First-principles data

We ran r²SCAN+rVV10 on rev-vdW-DF2 geometries on an ordered monolayer of the phosphonic acid C12H27O3P (R-PO(OH)2 → RPO3H* + H*, R = dodecyl, H* on a surface anion) on bare m-HfO₂(-111) surface (remark: not checked against measurements; a small difference, which magnifies errors; at one density or more, a proton has passed between the heads, so the equation gives their average form; at one density or more, protons moved, so the layer isn't quite the equation's product) and found that its differential reaction energy per molecule from 2.29 to 4.58 molecules/nm² (negative = favorable) is -2.8 eV. When the InCl₂(H₂O)-PH₂ + Br₂ reaction in water (In–P bond oxidation, cluster model of InP) (multistep oxidation in 1 M etchant with 3 extra explicit solvent waters) is calculated with ωB97M-V/SMD//B3LYP-D4 (remark: this method missed its lab check; the vibrations don't confirm a saddle; includes the metal's uptake of water; the metal may hold too few waters), the Gibbs energy at 25 °C of the second transition state, where the indium–phosphorus bond breaks, referenced to infinitely separated reactants is -150.1 kJ/mol. When single Mg atom on Se-deficient freestanding monolayer GaSe, one Se atom removed from the top surface (adsorbed state for incidence from below) is calculated with r²SCAN+rVV10, the Mg Bader charge is 1.61 e, the site-projected moment of Mg (Hirshfeld scheme) is 0.00 Bohr magnetons, the net spin magnetization is 0 Bohr magnetons and the d_min(Mg–Se) is 2.46 Å. When the reaction SiH3(NSi2H6) → SiH3* + NSi2H6* on bare tungsten(110) (1.13 nm² of surface per supercell) is calculated with RPBE//r²SCAN+rVV10 (remark: r2SCAN+rVV10 missed its lab check on barriers), the energy barrier with respect to the adsorbed state is 0.54 eV and the ETS relative to the separated reactants is -3.91 eV. We ran transition-state theory on ωB97M-V//r²SCAN+rVV10 on dicarbonyl(cyclopentadienyl)(ethyl)ruthenium adsorbed on a full inhibitor layer of acetic acid (bound by AcOH + NH2* → C2H3O2* + NH3; 4.3 per nm²), less one molecule per cell, on amorphous Si₃N₄, surface groups: 4.3 NH₂/nm² + 4.3 NH/nm² (cell footprint 1.16 nm², gas pressure set to 10 Pa) (remark: not checked against measurements; one patch of a glass that a learned potential made; the slab has a lower form; with estimated vibrations) and found that its log10 of the equilibrium fractional coverage of the molecular (non-dissociated) precursor state at 250 °C, ignoring its reactions is -5.8. We ran ωB97M-V/SMD//B3LYP-D4 with 12 explicit outer waters and a learned potential's vibrations on the aqueous conversion of [Al(OH)3(H2O)2] (trigonal bipyramidal, singlet) to [Al(OH)3(H2O)] (tetrahedral, singlet) (balanced with H2O(l)) (remark: not checked against measurements; unsure by about 10 kJ/mol) and found that its ΔG° at 25 °C is 6.0 kJ/mol. We ran PBEsol on r²SCAN geometries on vacancy-mediated migration of Ta in hexagonal pentatitanium trisilicide (Ti₅Si₃) in P6₃/mcm, no. 193 (substitutional on the Ti site, paired with V_Ti) (remark: the same calculation in r2SCAN missed its lab check) and found that its Ea for diffusion at constant cv is 3.08 eV. We ran PBEsol on HSE06 geometries on a Si interstitial (Siᵢ) in diamond cubic silicon in Fd-3m, no. 227 (charge -1, spin 1/2, about C2v symmetry, nucleus: Si with 4 Si at 2.35 to 2.37 Å, 5.25 Å from the atom with the most spin, mean of 4 alike) (remark: probably depends on the cell's size; sensitive to the k-mesh; rough, as it's sensitive to the k-mesh; the isotropic part lacks core polarization) and found that its ²⁹Si isotropic hyperfine coupling constant is -2.10 MHz and its axial component b of the ²⁹Si hyperfine tensor (A∥ = a + 2b) is -1.24 MHz. When Ga-substituted wurtzite AlN (83.3% cation-site substitution) (zero external stress, random alloy modelled by one Ga₄₀Al₈N₄₈ SQS) is calculated with HSE06, the piezoelectrically stiffened longitudinal sound velocity along the c axis is 8.51 km s⁻¹. We ran r²SCAN+rVV10//rev-vdW-DF2 on Al/Sc-terminated Al₃Sc(111) with adsorbed HCHO (remark: the same calculation in rev-vdW-DF2 missed its lab check) and found that its adsorption energy E_ads (negative = bound) is -2.41 eV and its ΔEf (vs. CH₄(g), H₂O(g), H₂(g)) is 0.20 eV. We ran LDA on Ba-doped polar orthorhombic ZrO₂ (Pca2₁) with Ba on 6.25% of cation sites and charge-compensating vacancies on 3.12% of O sites (mechanically free, single Zr₃₀Ba₂O₆₂ SQS, monodomain, long axis as 1, polarization as 3, sign of P taken from the fluorite reference) (remark: not checked against measurements) and found that its elastic stiffness coefficient c44 (Voigt notation) is 82 GPa, its elastic stiffness coefficient c55 (Voigt notation) is 79 GPa and its elastic stiffness coefficient c66 (Voigt notation) is 102 GPa. We ran r²SCAN + Boltzmann transport with a constant mean free path on Heusler ScNi2Sn in Fm-3m (r2SCAN structure) (remark: this method missed its lab check) and found that its ordinary low-field Hall coefficient RH at 295 K (negative for electrons) is 2.02 ×10⁻¹⁰ m³/C. We ran r²SCAN ΔSCF on r²SCAN+rVV10 geometries on a Mo atom (in Cl3H2MoO2; bonded to 2 O and 3 Cl, and to O of the surface) of the adsorbed product of the step O-MoOCl3* + H2O → O-MoCl3(OH)2* (earlier: MoOCl4 binds at O-H and loses Cl as HCl) on α-cristobalite SiO₂(101) surface with 4.9 single silanol groups per nm² (adsorption density 0.61 nm⁻²) (remark: its lab check passed, but had no case like this; its calibration, in a metal, may not carry over; the product may have lower forms; less sure, as electrons probably drifted into a level that the hole pulls down; functionals disagree widely; less sure for a transition metal in a compound) and found that its Mo 3d5/2 BE (vs. E_vac of the adsorbate-free surface, one-point calibration to experiment) is 239.58 eV. When an O atom (neighbours Zn at 1.93 Å (which has 2 O), Zn at 2.05 Å (4 O), In at 2.14 Å (5 O), In at 2.15 Å (5 O); 3.14 Å from the defect) at an O vacancy (charge 0; the missing O was bonded to 1 In and 3 Zn; nearest metals Zn at 1.5 Å, Zn at 1.7 Å, Zn at 1.8 Å, In at 2.3 Å and Zn at 3.3 Å) in amorphous oxide with a metal composition of In:Ga:Zn = 1:1:4 is calculated with r²SCAN with half a core hole (remark: such values missed their lab check; a learned potential made the glass), the O K-edge onset energy relative to that of the same atom in the defect-free cell is 0.22 eV and the shift of the intensity-weighted mean energy of the O K-edge absorption vs. the same atom with the defect absent is 0.06 eV. We ran RPBE on r²SCAN geometries on a Ni atom occupying a Ti lattice site (Ni_Ti) in cubic titanium nitride (TiN) in Fm-3m, no. 225 (remark: not checked against measurements; may not be converged with the cell's size) and found that its solution energy of Ni relative to bulk Ni and bulk Ti is 4.41 eV. We ran r²SCAN+rVV10//rev-vdW-DF2 on the reaction Ru(acac)2(CO)2(g) → Ru(s) + 5/2 C2H4(g) + 6 CO(g) + CH4(g) (acac: acetylacetonate) (remark: this method missed its lab check, putting depositions too far uphill) and found that its electronic energy of reaction is 8.76 eV, its reaction Gibbs energy at 200 °C with all gaseous species at partial pressures of 1 bar is 1.76 eV, its reaction Gibbs energy at 300 °C with all gaseous species at partial pressures of 1 bar is 0.45 eV and its reaction Gibbs energy at 400 °C with all gaseous species at partial pressures of 1 bar is -0.85 eV. When gaseous RuF3Cl (name: chlorotrifluororuthenium) is calculated with CCSD(T)//ωB97X-D3(BJ) (remark: not checked against measurements; a ground state's spin is unsure; an electronic state is unsure), the VIE is 12.02 eV. We ran PBEsol on HSE06 geometries on the model's only N atom bonded to four Si in the amorphous Si3N4 in a stack of Si₃N₄ on polar Al₀.₂₅Ga₀.₇₅N surfaces (remark: atoms' shifts narrowly missed their lab check; one small model of the interface; includes this model's interface dipole) and found that its initial-state N 1s binding-energy shift (relative to the mean line inside the Al0.25Ga0.75N) is -0.42 eV. We ran r²SCAN + dilute-defect thermodynamics on orthorhombic titanium disilicide (TiSi₂) in Fddd, no. 70 (Ti-rich by 0.2 at.%, a < b < c) (remark: this method missed its lab check on diffusion in compounds) and found that its Ea^eff (V_Si, a axis, 300 °C), formation + migration is 2.09 eV, its Ea^eff (V_Ti, a axis, 300 °C), formation + migration is 8.00 eV, its effective diffusion activation energy Ea at 300 °C, Si self-interstitial mechanism, a direction, sum of formation and migration energies is 3.16 eV and its effective diffusion activation energy Ea at 300 °C, Ti self-interstitial mechanism, a direction, sum of formation and migration energies is 3.23 eV. We ran r²SCAN+rVV10 on GaN in the flat-layer P6_3/mmc-type hexagonal structure (planarity imposed), with Zn on 25% and Hf on 25% of cation sites (zero external stress, random alloy modelled by one Ga₂₄Zn₁₂Hf₁₂N₄₈ SQS) (remark: not checked against measurements) and found that its a lattice parameter is 3.445 Å and its lattice constant c is 4.642 Å. When cubic Ga₂PdLi in Fm-3m, no. 225 (cell and coordinates from the r²SCAN meta-GGA) is calculated with HSE06, the product of bulk resistivity and electron mean free path, ρ₀λ, for constant mean free path is 11.6 ×10⁻¹⁶ Ω m². When N in place of O with additional H near the interface of amorphous SiO₂ atop amorphous InGaZnO₄ in model 2 (1.5 Å from interface 1 on the amorphous InGaZnO₄ side) is calculated with HISS (remark: one site in one model; the passivant doesn't stay bonded at the defect; a nearby site is lower; a lower state of another sort isn't counted; includes a wider rearrangement of the stack; an unsure charge correction; its depth differs with its charge; the same calculation in HSE06 missed its lab check), the +4/0 CTL referenced to the VBM of amorphous InGaZnO₄ is 2.00 eV. We ran r²SCAN+rVV10 on Ta(NtBu)(NEt2)3 adsorbed on amorphous Al2O3 with 7.2 OH per nm² (coverage 0.45 per nm², reacted: TaC16H41N4 (with H2 from the surface, on O)) (remark: not checked against measurements; one small patch, and a learned potential made the glass; the surface is metastable, as it has a lower form; other products may be lower) and found that its ΔE_ads, reactive, from the gas phase (exothermic < 0) is -2.18 eV. When a Si dangling bond (backed by three O) with P in place of the Si near the interface of SiO2 on Si0.75Ge0.25(110) strained to Si (4.3 Å from interface 2 on the amorphous SiO₂ side) is calculated with HSE06 (remark: one site in one model; shallow levels aren't counted), the thermodynamically stable charge state for all Fermi levels in the Si₀.₇₅Ge₀.₂₅ gap is 0.00 e. When Ag/1T-SnS₂ monolayer with one upper-face S monovacancy (one Ag atom, no substrate) is calculated with r²SCAN+rVV10 (remark: not checked against measurements), the energy barrier for penetration through the sheet from above, measured from the landing site is 1.35 eV and the penetration barrier from below, relative to the landing site is 1.32 eV. When the H–Ta complex (Hᵢ–Ta_Hf) in monoclinic HZO (HfZrO₄) in Pc, no. 7 (polar orthorhombic phase, alternating Hf and Zr (001) layers, charge state 0, C1 symmetry) is calculated with RPBE at r²SCAN's lattice, the hydrogen–tantalum bond distance in the defect center is 1.798 Å. We ran RPBE//PBE0-D3(BJ) on the gas-phase reaction Si(CH3)3(N(C(CH3)(NCH3))(CH3)) → HMe-amd + Si(CH2)(CH3)2 (HMe-amd: N,N'-dimethylacetamidine) (remark: the same calculation in ωB97M-V missed its lab check on main-group barriers) and found that its activation enthalpy at 298 K (one step) is 250.8 kJ/mol. When the O–Hf complex (Oᵢ–Hf_In) in monoclinic IGZO (InGaZnO₄) in P2/m, no. 10 (Ga and Zn ordered in rows, charge +2, spin 1/2, on the In site with 6 O at a mean 2.19 Å, about Cs symmetry, nucleus: Ga with 5 O at 1.86 to 2.22 Å, 2.22 Å from the atom with the most spin) is calculated with HSE06, the ⁶⁹Ga quadrupole coupling constant is 23.6 MHz, the quadrupolar asymmetry parameter ηQ is 0.06, the site spin magnetisation (Voronoi-cell integration) is -0.001 electrons and the integrated p spin density inside the atomic PAW sphere is -0.001 electrons. We ran ωB97M(2)//PBE0-D3(BJ) on the gas-phase reaction Hdmap → CH3NCH2CH(CH3)OH + CH3 (Hdmap: 1-dimethylamino-2-propanol) (remark: not checked against measurements) and found that its ΔHr(T = 298 K) is 332.2 kJ/mol. We ran ωB97X-D3(BJ) on gaseous WCl5(NEtMe)⁺ (doublet, cation of: pentachloro(ethylmethylamido)tungsten) (remark: the ion is at best metastable) and found that its maximum Hirshfeld spin population ρs(Cl) is 0.04 and its integrated Hirshfeld spin density on the ethylmethylamido ligand is 0.93. We ran r²SCAN+rVV10//rev-vdW-DF2 on the reaction TiCp2* + H* → Ti(Cp)* + CpH* on Al-terminated Al3Ti(110) (remark: this method puts whole depositions too far uphill; a bond is so stretched that an adsorbate may be little more than its pieces) and found that its ΔrE for separately adsorbed species is -0.44 eV. When the homogeneous gas-phase protolytic reaction between WCl₆ and HI producing WCl₅I and HCl is calculated with transition-state theory with Eckart tunneling on r²SCAN-D4//ωB97X-D3(BJ) (remark: the same calculation in ωB97M-V missed its lab check on rates), the decadic logarithm of the reaction rate constant in cm³ per molecule per second at 100 °C in the high-pressure limit is -30.8, the decadic logarithm of the reaction rate constant in cm³ per molecule per second at 200 °C in the high-pressure limit is -26.9, the decadic logarithm of the reaction rate constant in cm³ per molecule per second at 300 °C in the high-pressure limit is -24.2 and the decadic logarithm of the reaction rate constant in cm³ per molecule per second at 400 °C in the high-pressure limit is -22.4.